Simulation summary

S1 Zn1 (space group P63mc, no. 186), wurtzite, (0001)[1-100] shear, all other stress components relaxed; r2SCAN; lowest vibrational frequency of a small supercell strained 28% in shear (rigid translations removed, imaginary shown as negative) 0.69 THz
rhombohedral LaAlO3 (space group R-3c), Ca on La's site next to N on O's site, charge +2; r2SCAN (remark: such values missed their lab check, which had only other elements); initial-state Al 2p core-level binding energy shift relative to the pristine crystal for an atom 2.6 Å from the defect center 0.21 eV; initial-state Al 2p core-level binding energy shift relative to the pristine crystal for an atom 2.8 Å from the defect center 0.27 eV
third transition state (TS3) in the mechanism by which HF breaks the Si–N bond of SiF3-NHBH2 (a cluster representing SiBN) in water, 3 further explicit waters, etchant at 1 mol/L, associative path; at this point: Si-N breaks; B3LYP-D4/C-PCM; distance between the central Si and the leaving N 2.442 Å; unsigned wavenumber of the imaginary mode 122 cm-1
otherwise clean Si(001)-(2×1) with one subsurface Ge atom directly below the reaction site, reaction SiH3* → SiH2* + H* (decomposition of an adsorbed fragment; the group's H moves to a surface Si atom that is three or more bonds from its site) at the two atoms of one dimer (Si-SiH3 and Si-H), cell cross-section 2.36 nm² parallel to the surface; RPBE//r²SCAN+rVV10 (remark: not checked against measurements; a bare dimer is flat rather than buckled in some state); Δ_rE 0.74 eV; reaction energy for forming the product at the most favourable site found -0.76 eV
Mo substituting for Al at the coincidence interface of Al3Sc(111) with Ru(0001), substituting on the most compressed Al site, one solute atom per 0.87 nm², matched at 3:13 surface cells, rotated by 16.1°, Ru strained by 2.7% and 2.7%; r2SCAN (remark: not checked against measurements; an idealized interface, with no sites tried inside the Ru); segregation energy E_seg (zero: solute substituting in bulk Al3Sc, negative: bound) 0.32 eV
zinc-blende GaP (space group F-43m, no. 216), Ni replacing Ga, total magnetization (μB): 2 for q = -1, 1 for q = -2; HISS (remark: this method missed its lab check); (1-/2-) thermodynamic transition level above the valence band edge 1.86 eV; (1-/2-) thermodynamic transition level below the conduction band edge 0.68 eV; vs measured: GaP (F-43m): defect level above the valence band = 1.55 eV (for Ni, double acceptor (-/=)), defect level below the conduction band = 0.82 eV (for Ni, second acceptor, substitutional, DLTS and transient capacitance)
Hf0.5Zr0.5O2, tetragonal, S.G. P42/nmc, cation sites 3.12% Mg and 6.25% Ta, no applied stress, one SQS realization with cell contents Zr15Hf14Ta2MgO64; r²SCAN+rVV10 (remark: not checked against measurements; the tetragonal cell is distorted, and is tetragonal only on average); shortest cell edge in the pseudocubic setting 5.064 Å; intermediate pseudocubic lattice constant 5.065 Å; longest edge of the pseudocubic cell 5.191 Å
HfB2 (space group P6/mmm), Ta migration by the vacancy mechanism, on Hf's site, paired with a vacancy of Hf, rich limits set by the pure elements or spontaneous vacancies, ignoring other compounds; optB86b-vdW on r²SCAN geometries (remark: the same calculation in r2SCAN missed its lab check; may not be converged with the cell's size; diffusion in real samples may be far faster); activation energy for diffusion including vacancy formation in the hafnium-rich limit 11.61 eV; activation energy for diffusion including vacancy formation in the boron-rich limit 8.48 eV
wurtzite AlN (space group P63mc, no. 186), C replacing N neighboring a vacancy on the N sublattice, charge +1, Cs symmetry, local vibrational mode: the only one, mainly a stretch of Al-C; r2SCAN (remark: may lie within the host's longitudinal optical band); harmonic frequency 920 cm-1
polar o-ZrO2 co-doped on the cation sublattice with Y (6.25%) and W (3.12%), fully relaxed, one Zr29Y2WO64 special quasirandom structure (SQS), single-domain, x_1 along the long axis and x_3 along P, with P referenced to fluorite; PBEsol (remark: not checked against measurements); piezoelectric charge constant d33 -2.7 pm/V; piezoelectric charge constant d31 -3.1 pm/V; piezoelectric charge constant d32 -3.0 pm/V; piezoelectric charge constant d15 -3.2 pm/V; piezoelectric charge constant d24 9.8 pm/V; d33,f of a substrate-clamped film along the c axis -4.61 pm/V
bare (110) surface of rutile TiO2, reaction Ti(OiPr)3* + iPrOH(g) → Ti(OiPr)4* + H* (on O) at a top Ti atom (originally bonded to 5 O), simulation cell with a 1.15 nm² cross-section parallel to the surface; HSE06-D3(BJ)//r²SCAN+rVV10 (remark: not checked against measurements; a state may be metastable; crowded by its periodic images; sensitive to the slab's thickness); ΔE_uptake of the ligand -0.42 eV
an N vacancy near the interface of Al2SiO5 on GaN(0001), 6.1 Å into the GaN from interface 2, the N face, (000-1), of GaN against Al2SiO5, at a site bonded to 4 Ga; HSE06 (remark: one site in one model); M_tot (spin) for charge state -1 0.00 μB; shortest Ga-Ga distance across the vacancy in charge state -1 2.65 Å
reaction Ru(EtCp)2* → Ru(cyclo[C(CHCH3)CHCHCHCH])(EtCp)* + H* on Al-terminated RuAl(100) precovered with 1.9 CH3CH(CH2)CH3 per nm², 1.61 nm² of surface per periodic cell; harmonic transition-state theory on r²SCAN+rVV10//rev-vdW-DF2 (remark: the same calculation in rev-vdW-DF2 missed its lab check on clean surfaces' barriers; any barrier to entering the layer is left out; may be too fast, as any rise to the separated fragments isn't counted); decadic logarithm of the reactive sticking coefficient at 300 °C in the absence of blocking by the layer -5.2
reaction [Cd(C2H7NO)(H2O)4]²⁺ + C2H7NO ⇌ [Cd(C2H7NO)2(H2O)2]²⁺ + 2 H2O in aqueous solution, ligand, in any protonation state: ethanolamine; r²SCAN-D4/SMD//B3LYP-D4 with 12 explicit outer waters (remark: the same calculation in ωB97M-V/SMD missed its lab check; the method's mean absolute error on like measurements is 2.9 log units); binding constant expressed as log10 K at 25 °C 2.4
the reaction (CH3)3CNH2* → CH3C(CH2)(CH3)NH2* + H* on Ru(0001) precovered with 7.9 NH per nm², 1.02 nm² cell; rev-vdW-DF2 (remark: this method missed its lab check on clean surfaces' barriers); ΔE_TS relative to the clean surface (gas-phase reference for both) 0.88 eV
freestanding (001)-oriented ZrO2 thin film 2 cation layers thick, cut from the ferroelectric orthorhombic Pca2_1 phase, top and bottom surfaces each with 2 adsorbed H2O per 27 Å² cell, polar direction c; HSE06 on r²SCAN+rVV10 geometries (remark: the same calculation in r2SCAN+rVV10 missed its lab check; includes the effect of the field from its faces' net charge; it may have no barrier to the lower form; rough, as the bare film leaves this phase; only metastable); ΔE per adsorbed H2O with respect to the clean film (negative when adsorption is favored) -0.953 eV
2H-WS2 (P63/mmc) with I on 6.25% of the S sites (2.3×10²¹ cm⁻³), bulk layered crystal, periodic array of neutral dopants, at the undoped r2SCAN+rVV10 lattice, no spin-orbit coupling; HSE06 on r²SCAN+rVV10 geometries (remark: not checked against measurements; its carriers are neither clearly free nor bound); conduction band velocity renormalization v/v_undoped at the nominal Fermi level for one electron per dopant (corrected for Brillouin-zone folding) 1.09; retained spectral weight (unfolded conduction band, at the level for 1 electron/dopant) 75 %; relative I weight in conduction-band states at the one-electron-per-dopant filling level 7.2 %; projected weight of the undoped conduction band on the atom to be replaced, at the level one electron per dopant would reach 2.6 %
bare monoclinic HfO2(-111), surface Hf atom (bonded to 6 O, and to Cl of the adsorbate; 1.4 Å below the adsorbate-free surface's top heavy atom; Hf-O 2.07 to 2.13 Å, Hf-adsorbate Cl 2.93 Å; one of 2 alike) beside the adsorbed product of the step SiCl3* → SiCl2* + Cl* (earlier: Si2Cl6 dissociates at its bond to SiCl3; SiCl3 = trichlorosilyl), coverage 0.76 per nm²; HSE06 ΔSCF on r²SCAN+rVV10 geometries (remark: its lab check passed, but had no case like this; its calibration, in a metal, may not carry over; the product may have lower forms; less sure for a transition metal in a compound); E_B(Hf 4f7/2) (adsorbate-free surface E_vac = 0, calibrated to one experimental line) 21.65 eV
SnF4(001) slab, reaction SnBr3* + F* → Sn vacancy + SnFBr3(g) at a top Sn atom (originally bonded to 6 F), simulation cell with a 1.65 nm² cross-section parallel to the surface; RPBE//r²SCAN+rVV10 (remark: not checked against measurements; a state may be metastable); etch product desorption energy -0.29 eV
MgO (space group Fm-3m), Hf on Mg's site, charge +1, spin 1/2, about D4h symmetry, nucleus: Hf with 6 O at 2.08 to 2.17 Å, part of the defect and with the most spin; DD-PBE0 on HSE06 geometries; Voronoi spin population of the atom 0.651 electrons
β-phase Si3N4(0001) at coverages of 6.0 NH2 nm⁻² and 6.0 NH nm⁻², reaction N-Al(NH2)(OiPr)* + NH3 → N-Al(NH2)2* + iPrOH (co-reactant's ligand exchange; following N-H* + AlMe2(OiPr) → N-AlMe(OiPr)* + CH4 and then N-AlMe(OiPr)* + NH3 → N-Al(NH2)(OiPr)* + CH4; the grafted Al is bonded to one N and two NH2 of the surface), calculated in a cell of 1.50 square nanometers; RPBE//r²SCAN+rVV10 (remark: r2SCAN+rVV10 missed its lab check on barriers; other bonds change too); energy barrier relative to the adsorbed reactants 2.03 eV
NiF2(110), reaction Ni* + 2 F* + 2 Ga(NMe2)3(g) → Ni vacancy + Ni(NMe2)2(g) + 2 GaF(NMe2)2(g) at a top Ni atom (originally bonded to 5 F), 1.20 nm² cell; rev-vdW-DF2//r²SCAN+rVV10 (remark: r2SCAN+rVV10 missed its lab check on which materials etch; its electronic state is in doubt); overall reaction energy, normalised to the number of atoms removed 2.58 eV
1,5-cyclooctadiene (cod) adlayer on Ir(100), 1.19 nm² cell, cod: 1,5-cyclooctadiene; r²SCAN+rVV10//rev-vdW-DF2 (remark: not checked against measurements; lies above a mixture of thinner and denser layers in rev-vdW-DF2); E_ads per adsorbate at 2.5 nm⁻² (average, negative = bound) -2.54 eV
Mo3Si (space group Pm-3n), Cr3Si-type structure, in tension along [100], other stresses relaxed; r2SCAN; frequency of the softest non-translational phonon mode in a small supercell under 15% tensile strain (negative values denote imaginary modes) 1.89 THz; frequency of the softest non-translational phonon mode in a small supercell under 17.5% tensile strain (negative values denote imaginary modes) 0.83 THz
α-cristobalite SiO2(101) slab bearing 4.9 single silanols (≡Si-OH) per square nanometer of surface, band of the C-C stretch of CH bonded to two C and Hf (the higher in wavenumber of 2 such; 2 modes per cell) at the reacting site before the step O-Hf(C5H5)(OH)2* + H2O → O-Hf(OH)3* + CpH (earlier: HfCp(NMe2)3 binds at O-H and loses NMe2 as HNMe2, then H2O replaces the grafted group's NMe2 with OH, releasing HNMe2 (twice)), cell covering 1.6 square nanometres; rev-vdW-DF2 (remark: not checked against measurements); IR intensity per cell from the dynamic dipole normal to the surface 0.0 km/mol
one Bi atom on free-standing monolayer graphene with a pore from four removed atoms (one C and its three nearest neighbours) edged by 6 atoms each bearing one H; rev-vdW-DF2 on r²SCAN+rVV10 geometries (remark: not checked against measurements); through-sheet diffusion barrier from the deepest site 1.22 eV
4H-SiC, Cl replacing C neighboring P replacing C, 4H, Q = -1, total spin S = 1/2, one h and one k C site, approximate C1 site symmetry; PBEsol on HSE06 geometries (remark: probably depends on the cell's size); net unpaired spin on all carbon atoms combined 0.30 electrons; net unpaired spin on all chlorine atoms combined 0.02 electrons; net unpaired spin on all phosphorus atoms combined 0.00 electrons; net unpaired spin on all silicon atoms combined 0.68 electrons
gaseous VBr, name: vanadium monobromide; binary-encounter-Bethe (BEB) theory on Hartree-Fock orbitals with an ωB97M-V threshold (remark: not checked against measurements; its ionization threshold is unsure); maximum total electron-impact ionization cross section 10.0 Å²
GaN(0001), with three F for every four top Ga atoms, after replacing 1.0 N per nm² by 3 F each, removal of one surface atom as GaF3(g), 1.05 nm² cell; rev-vdW-DF2//r²SCAN+rVV10 (remark: not checked against measurements; a rebuilt layer, which a real surface needn't reach; an upper bound; the polar slab has an unscreened field); energy of removal at the most favourable site found, using surface ligands where any are needed 4.52 eV
amorphous Ta2O5, one triplet O2 molecule, at one cell's bottleneck, centred 2.19 Å from the nearest atom of the undisturbed glass, closest contact O to O 2.29 Å, at the transition state; r²SCAN+rVV10 (remark: a learned potential made the glass; bonds of the glass change; the search can miss sites where the gas takes an electron or reacts; the gas only turns or shifts at the saddle; the top is approximate, as no saddle converged); molecular Bader charge -0.08 e; guest-to-free-molecule spin moment ratio 0.94; intramolecular bond distance 1.223 Å; largest single-atom displacement of the glass network 1.52 Å; E_strain (glass) 1.42 eV; deformation energy E_def remaining after guest removal 0.52 eV
amorphous In-Ga-Zn oxide (In:Ga:Zn = 1:4:1), Ga atom (bonded to 5 O; 3.78 Å from the defect) at an O vacancy holding one H (charge -1; as H on metal; the missing O was bonded to 1 In, 1 Ga and 2 Zn; nearest metals Zn at 1.9 Å, Zn at 2.0 Å, Ga at 2.2 Å, In at 2.2 Å and Ga at 3.4 Å); r2SCAN (remark: such values missed their lab check; a learned potential made the glass; metals trap two of the electrons, and in HSE06 such forms are almost never as stable as charge +1; includes a lasting rearrangement of the glass); ⁷¹Ga QCC (C_Q) 11.9 MHz; asymmetry parameter of the nuclear quadrupole interaction 0.37
bixbyite-phase In2O3(111) after hydroxylation, with 3.4 OH/nm² in bridging positions, C atom (in C6H18N3Ti; bonded to 3 H and N; one of 6 alike) of the adsorbed product of the step O-H* + Ti(NMe2)4 → O-Ti(NMe2)3* + HNMe2, adsorption density 0.56 nm⁻²; r²SCAN ΔSCF on r²SCAN+rVV10 geometries (remark: not checked against measurements; the product may have lower forms); ΔBE(C 1s) referenced to C with 3 H neighbors and one N neighbor in gaseous Ti(NMe2)4, 8-atom average -1.03 eV; initial-state part of the C 1s shift (relative to C bonded to 3 H and N in gaseous Ti(NMe2)4, a mean over 8 such atoms) 0.06 eV; final-state (screening) part of the C 1s shift (relative to C bonded to 3 H and N in gaseous Ti(NMe2)4, a mean over 8 such atoms) -1.09 eV